Calculated properties

Si<sub>3</sub>As<sub>4</sub> (space group P-43m, No. 215), temperature: 600, carriers: holes, doping: 19 by AMSET, without screening, in r2SCAN with spin-orbit coupling → p-type carrier mobility at 600 K computed with AMSET 117 cm²/(V s), p-type Seebeck coefficient S (10¹⁹ cm⁻³, 600 K, AMSET) 509 μV K⁻¹, AMSET power factor S²σ at optimal hole doping at 600 K 125.6 μW/(cm K²)
CsPN2 (space group Cmce), temperature: 600, bands: hse06, carriers: holes, doping: 19 by AMSET without the carriers' screening of phonons (r2SCAN's bands fitted to HSE06's, with spin-orbit coupling) → p-type carrier mobility at 600 K computed with AMSET 2 cm²/(V s), μ<sub>h</sub> (AMSET, 600 K, second-best axis) 1 cm²/(V s), polar optical phonon (POP) fraction of intrinsic hole scattering at 600 K 95 %, intrinsic hole–polar-phonon scattering rate at 600 K 597.5 per ps, hole drift mobility μ computed using AMSET at a carrier density of 10¹⁹ cm⁻³ and 600 K 2 cm²/(V s), σ (p = 10¹⁹ cm⁻³, 600 K, AMSET) 3 S/cm
Cu2HgSiS4 (space group Pmn21) by AMSET without the carriers' screening of phonons (r2SCAN's bands fitted to HSE06's, with spin-orbit coupling) → p-type carrier mobility at 600 K computed with AMSET 5 cm²/(V s), AMSET power factor S²σ at optimal hole doping at 600 K 10.5 μW/(cm K²), p-type Seebeck coefficient S (10¹⁹ cm⁻³, 600 K, AMSET) 474 μV K⁻¹, figure of merit zT at 600 K and optimal hole doping, using an assumed value of κ<sub>l</sub> 0.41, μ<sub>h</sub> (AMSET, 600 K, second-best axis) 4 cm²/(V s), intrinsic hole–polar-phonon scattering rate at 600 K 250.3 per ps
1T-GeI<sub>2</sub> by AMSET without the carriers' screening of phonons (r2SCAN's bands fitted to HSE06's, with spin-orbit coupling) → p-type carrier mobility at 600 K computed with AMSET 3 cm²/(V s), AMSET power factor S²σ at optimal hole doping at 600 K 7.4 μW/(cm K²), p-type Seebeck coefficient S (10¹⁹ cm⁻³, 600 K, AMSET) 498 μV K⁻¹, figure of merit zT at 600 K and optimal hole doping, using an assumed value of κ<sub>l</sub> 0.35, μ<sub>h</sub> (AMSET, 600 K, second-best axis) 3 cm²/(V s), intrinsic hole–polar-phonon scattering rate at 600 K 526.1 per ps
SrTa8O14 (space group Pbam) by AMSET without the carriers' screening of phonons (r2SCAN's bands fitted to HSE06's, with spin-orbit coupling) → p-type carrier mobility at 600 K computed with AMSET 0.0 cm²/(V s), AMSET power factor S²σ at optimal hole doping at 600 K 1.2 μW/(cm K²), p-type Seebeck coefficient S (10¹⁹ cm⁻³, 600 K, AMSET) 552 μV K⁻¹, figure of merit zT at 600 K and optimal hole doping, using an assumed value of κ<sub>l</sub> 0.07, μ<sub>h</sub> (AMSET, 600 K, second-best axis) 0.0 cm²/(V s), intrinsic hole–polar-phonon scattering rate at 600 K 465.9 per ps
indium phosphide InP by AMSET without the carriers' screening of phonons (r2SCAN's bands fitted to HSE06's, with spin-orbit coupling) → p-type carrier mobility at 600 K computed with AMSET 51 cm²/(V s), AMSET power factor S²σ at optimal hole doping at 600 K 40.0 μW/(cm K²), p-type Seebeck coefficient S (10¹⁹ cm⁻³, 600 K, AMSET) 421 μV K⁻¹, figure of merit zT at 600 K and optimal hole doping, using an assumed value of κ<sub>l</sub> 1.05, μ<sub>h</sub> (AMSET, 600 K, second-best axis) 51 cm²/(V s), intrinsic hole–polar-phonon scattering rate at 600 K 57.5 per ps
BaSiP2 (space group I-42d), temperature: 600, bands: hse06, carriers: holes, doping: 19 by AMSET without the carriers' screening of phonons (r2SCAN's bands fitted to HSE06's, with spin-orbit coupling) → p-type carrier mobility at 600 K computed with AMSET 17 cm²/(V s), μ<sub>h</sub> (AMSET, 600 K, second-best axis) 12 cm²/(V s), polar optical phonon (POP) fraction of intrinsic hole scattering at 600 K 97 %, intrinsic hole–polar-phonon scattering rate at 600 K 151.1 per ps, hole drift mobility μ computed using AMSET at a carrier density of 10¹⁹ cm⁻³ and 600 K 15 cm²/(V s), σ (p = 10¹⁹ cm⁻³, 600 K, AMSET) 25 S/cm
RbCu2TaTe4 (space group Ama2) by AMSET without the carriers' screening of phonons (r2SCAN's bands fitted to HSE06's, with spin-orbit coupling) → p-type carrier mobility at 600 K computed with AMSET 8 cm²/(V s), AMSET power factor S²σ at optimal hole doping at 600 K 5.5 μW/(cm K²), p-type Seebeck coefficient S (10¹⁹ cm⁻³, 600 K, AMSET) 421 μV K⁻¹, figure of merit zT at 600 K and optimal hole doping, using an assumed value of κ<sub>l</sub> 0.28, μ<sub>h</sub> (AMSET, 600 K, second-best axis) 7 cm²/(V s), intrinsic hole–polar-phonon scattering rate at 600 K 235.6 per ps
ordered Hg<sub>0.2</sub>Cd<sub>0.8</sub>Te (space group R3m, No. 160), temperature: 600, bands: hse06, carriers: holes, doping: 19 by AMSET without the carriers' screening of phonons (r2SCAN's bands fitted to HSE06's, without spin-orbit coupling) → p-type carrier mobility at 600 K computed with AMSET 13 cm²/(V s), μ<sub>h</sub> (AMSET, 600 K, second-best axis) 17 cm²/(V s), polar optical phonon (POP) fraction of intrinsic hole scattering at 600 K 91 %, intrinsic hole–polar-phonon scattering rate at 600 K 153.6 per ps, hole drift mobility μ computed using AMSET at a carrier density of 10¹⁹ cm⁻³ and 600 K 11 cm²/(V s), σ (p = 10¹⁹ cm⁻³, 600 K, AMSET) 18 S/cm
Cu<sub>2</sub>BeGeS<sub>4</sub> (space group I-42m, No. 121) by AMSET without the carriers' screening of phonons (r2SCAN's bands fitted to HSE06's, with spin-orbit coupling) → p-type carrier mobility at 600 K computed with AMSET 32 cm²/(V s), AMSET power factor S²σ at optimal hole doping at 600 K 17.8 μW/(cm K²), p-type Seebeck coefficient S (10¹⁹ cm⁻³, 600 K, AMSET) 427 μV K⁻¹, figure of merit zT at 600 K and optimal hole doping, using an assumed value of κ<sub>l</sub> 0.72, μ<sub>h</sub> (AMSET, 600 K, second-best axis) 30 cm²/(V s), intrinsic hole–polar-phonon scattering rate at 600 K 66.8 per ps
cubic RuSe<sub>2</sub> by AMSET without the carriers' screening of phonons (r2SCAN's bands fitted to HSE06's, with spin-orbit coupling) → p-type carrier mobility at 600 K computed with AMSET 8 cm²/(V s), AMSET power factor S²σ at optimal hole doping at 600 K 73.3 μW/(cm K²), p-type Seebeck coefficient S (10¹⁹ cm⁻³, 600 K, AMSET) 691 μV K⁻¹, figure of merit zT at 600 K and optimal hole doping, using an assumed value of κ<sub>l</sub> 2.44, μ<sub>h</sub> (AMSET, 600 K, second-best axis) 8 cm²/(V s), intrinsic hole–polar-phonon scattering rate at 600 K 53.9 per ps
GaAlAsP (space group R3m, No. 160), temperature: 600, bands: hse06, carriers: holes, doping: 19 by AMSET without the carriers' screening of phonons (r2SCAN's bands fitted to HSE06's, with spin-orbit coupling) → p-type carrier mobility at 600 K computed with AMSET 83 cm²/(V s), μ<sub>h</sub> (AMSET, 600 K, second-best axis) 113 cm²/(V s), polar optical phonon (POP) fraction of intrinsic hole scattering at 600 K 88 %, intrinsic hole–polar-phonon scattering rate at 600 K 40.0 per ps, hole drift mobility μ computed using AMSET at a carrier density of 10¹⁹ cm⁻³ and 600 K 49 cm²/(V s), σ (p = 10¹⁹ cm⁻³, 600 K, AMSET) 79 S/cm
Cd4ZnSe5 (space group R3m) by AMSET without the carriers' screening of phonons (r2SCAN's bands fitted to HSE06's, with spin-orbit coupling) → p-type carrier mobility at 600 K computed with AMSET 10 cm²/(V s), AMSET power factor S²σ at optimal hole doping at 600 K 6.8 μW/(cm K²), p-type Seebeck coefficient S (10¹⁹ cm⁻³, 600 K, AMSET) 382 μV K⁻¹, figure of merit zT at 600 K and optimal hole doping, using an assumed value of κ<sub>l</sub> 0.27, μ<sub>h</sub> (AMSET, 600 K, second-best axis) 14 cm²/(V s), intrinsic hole–polar-phonon scattering rate at 600 K 171.1 per ps
Cu<sub>2</sub>ZnSiTeS<sub>3</sub> (space group Cm, No. 8) by AMSET without the carriers' screening of phonons (r2SCAN's bands fitted to HSE06's, with spin-orbit coupling) → p-type carrier mobility at 600 K computed with AMSET 14 cm²/(V s), AMSET power factor S²σ at optimal hole doping at 600 K 19.0 μW/(cm K²), p-type Seebeck coefficient S (10¹⁹ cm⁻³, 600 K, AMSET) 495 μV K⁻¹, figure of merit zT at 600 K and optimal hole doping, using an assumed value of κ<sub>l</sub> 0.78, μ<sub>h</sub> (AMSET, 600 K, second-best axis) 7 cm²/(V s), intrinsic hole–polar-phonon scattering rate at 600 K 133.2 per ps
CsTe<sub>4</sub>Se<sub>2</sub> (space group P1, No. 1) by AMSET without the carriers' screening of phonons (r2SCAN's bands fitted to HSE06's, with spin-orbit coupling) → p-type carrier mobility at 600 K computed with AMSET 1 cm²/(V s), AMSET power factor S²σ at optimal hole doping at 600 K 1.2 μW/(cm K²), p-type Seebeck coefficient S (10¹⁹ cm⁻³, 600 K, AMSET) 456 μV K⁻¹, figure of merit zT at 600 K and optimal hole doping, using an assumed value of κ<sub>l</sub> 0.07, μ<sub>h</sub> (AMSET, 600 K, second-best axis) 1 cm²/(V s), intrinsic hole–polar-phonon scattering rate at 600 K 474.5 per ps
MgCdTeS (space group R3m, No. 160) by AMSET without the carriers' screening of phonons (r2SCAN's bands fitted to HSE06's, with spin-orbit coupling) → p-type carrier mobility at 600 K computed with AMSET 24 cm²/(V s), AMSET power factor S²σ at optimal hole doping at 600 K 5.8 μW/(cm K²), p-type Seebeck coefficient S (10¹⁹ cm⁻³, 600 K, AMSET) 329 μV K⁻¹, figure of merit zT at 600 K and optimal hole doping, using an assumed value of κ<sub>l</sub> 0.30, μ<sub>h</sub> (AMSET, 600 K, second-best axis) 36 cm²/(V s), intrinsic hole–polar-phonon scattering rate at 600 K 162.1 per ps
Cu<sub>2</sub>ZnSiTe<sub>2</sub>S<sub>2</sub> (space group C2, No. 5) by AMSET without the carriers' screening of phonons (r2SCAN's bands fitted to HSE06's, with spin-orbit coupling) → p-type carrier mobility at 600 K computed with AMSET 27 cm²/(V s), AMSET power factor S²σ at optimal hole doping at 600 K 26.0 μW/(cm K²), p-type Seebeck coefficient S (10¹⁹ cm⁻³, 600 K, AMSET) 421 μV K⁻¹, figure of merit zT at 600 K and optimal hole doping, using an assumed value of κ<sub>l</sub> 0.69, μ<sub>h</sub> (AMSET, 600 K, second-best axis) 30 cm²/(V s), intrinsic hole–polar-phonon scattering rate at 600 K 76.3 per ps
aluminum selenide AlSe (space group P6<sub>3</sub>/mmc, No. 194) by AMSET without the carriers' screening of phonons (r2SCAN's bands fitted to HSE06's, with spin-orbit coupling) → p-type carrier mobility at 600 K computed with AMSET 24 cm²/(V s), AMSET power factor S²σ at optimal hole doping at 600 K 7.6 μW/(cm K²), p-type Seebeck coefficient S (10¹⁹ cm⁻³, 600 K, AMSET) 375 μV K⁻¹, figure of merit zT at 600 K and optimal hole doping, using an assumed value of κ<sub>l</sub> 0.38, μ<sub>h</sub> (AMSET, 600 K, second-best axis) 7 cm²/(V s), intrinsic hole–polar-phonon scattering rate at 600 K 112.4 per ps
ordered SrSe<sub>0.75</sub>S<sub>0.25</sub> (space group R-3m, No. 166) by AMSET without the carriers' screening of phonons (r2SCAN's bands fitted to HSE06's, with spin-orbit coupling) → p-type carrier mobility at 600 K computed with AMSET 4 cm²/(V s), AMSET power factor S²σ at optimal hole doping at 600 K 2.4 μW/(cm K²), p-type Seebeck coefficient S (10¹⁹ cm⁻³, 600 K, AMSET) 384 μV K⁻¹, figure of merit zT at 600 K and optimal hole doping, using an assumed value of κ<sub>l</sub> 0.13, μ<sub>h</sub> (AMSET, 600 K, second-best axis) 5 cm²/(V s), intrinsic hole–polar-phonon scattering rate at 600 K 418.3 per ps
Na<sub>2</sub>Ga<sub>2</sub>GeS<sub>6</sub> (space group Fdd2, No. 43) by AMSET without the carriers' screening of phonons (r2SCAN's bands fitted to HSE06's, with spin-orbit coupling) → p-type carrier mobility at 600 K computed with AMSET 1 cm²/(V s), AMSET power factor S²σ at optimal hole doping at 600 K 0.9 μW/(cm K²), p-type Seebeck coefficient S (10¹⁹ cm⁻³, 600 K, AMSET) 476 μV K⁻¹, figure of merit zT at 600 K and optimal hole doping, using an assumed value of κ<sub>l</sub> 0.05, μ<sub>h</sub> (AMSET, 600 K, second-best axis) 1 cm²/(V s), intrinsic hole–polar-phonon scattering rate at 600 K 553.7 per ps
Cu<sub>2</sub>Al<sub>2</sub>Te<sub>3</sub>Se (space group C2, No. 5) by AMSET without the carriers' screening of phonons (r2SCAN's bands fitted to HSE06's, with spin-orbit coupling) → p-type carrier mobility at 600 K computed with AMSET 49 cm²/(V s), AMSET power factor S²σ at optimal hole doping at 600 K 19.6 μW/(cm K²), p-type Seebeck coefficient S (10¹⁹ cm⁻³, 600 K, AMSET) 383 μV K⁻¹, figure of merit zT at 600 K and optimal hole doping, using an assumed value of κ<sub>l</sub> 0.71, μ<sub>h</sub> (AMSET, 600 K, second-best axis) 42 cm²/(V s), intrinsic hole–polar-phonon scattering rate at 600 K 51.2 per ps
Bi2OF4 (space group C2/c) by AMSET without the carriers' screening of phonons (r2SCAN's bands fitted to HSE06's, with spin-orbit coupling) → p-type carrier mobility at 600 K computed with AMSET 0.0 cm²/(V s), AMSET power factor S²σ at optimal hole doping at 600 K 0.8 μW/(cm K²), p-type Seebeck coefficient S (10¹⁹ cm⁻³, 600 K, AMSET) 546 μV K⁻¹, figure of merit zT at 600 K and optimal hole doping, using an assumed value of κ<sub>l</sub> 0.05, μ<sub>h</sub> (AMSET, 600 K, second-best axis) 0.0 cm²/(V s), intrinsic hole–polar-phonon scattering rate at 600 K 1211.3 per ps
indium telluride In<sub>4</sub>Te<sub>3</sub> (space group Pnnm, No. 58) by AMSET without the carriers' screening of phonons (r2SCAN's bands fitted to HSE06's, with spin-orbit coupling) → p-type carrier mobility at 600 K computed with AMSET 73 cm²/(V s), AMSET power factor S²σ at optimal hole doping at 600 K 4.9 μW/(cm K²), p-type Seebeck coefficient S (10¹⁹ cm⁻³, 600 K, AMSET) 217 μV K⁻¹, figure of merit zT at 600 K and optimal hole doping, using an assumed value of κ<sub>l</sub> 0.26, μ<sub>h</sub> (AMSET, 600 K, second-best axis) 47 cm²/(V s), intrinsic hole–polar-phonon scattering rate at 600 K 83.1 per ps
copper mercury aluminum sulfide CuHg<sub>2</sub>AlS<sub>4</sub> (space group I-4, No. 82) by AMSET without the carriers' screening of phonons (r2SCAN's bands fitted to HSE06's, with spin-orbit coupling) → p-type carrier mobility at 600 K computed with AMSET 5 cm²/(V s), AMSET power factor S²σ at optimal hole doping at 600 K 11.9 μW/(cm K²), p-type Seebeck coefficient S (10¹⁹ cm⁻³, 600 K, AMSET) 514 μV K⁻¹, figure of merit zT at 600 K and optimal hole doping, using an assumed value of κ<sub>l</sub> 0.52, μ<sub>h</sub> (AMSET, 600 K, second-best axis) 5 cm²/(V s), intrinsic hole–polar-phonon scattering rate at 600 K 300.6 per ps